Computed values

crystal  space group  theory  result
Cs₃LuAs₂  Pccm  r²SCAN+rVV10  crystal density 4.84 g/cc; energy relative to the most stable decomposition products 1 meV per atom; cohesive energy of the solid 3.05 eV per atom
CeNiSi  P6₃/mmc  r²SCAN  crystal density 6.75 g/cc; energy relative to the most stable decomposition products 6 meV per atom; cohesive energy of the solid 5.17 eV per atom; electronic density of states at the Fermi level N(EF) 0.22 per eV per atom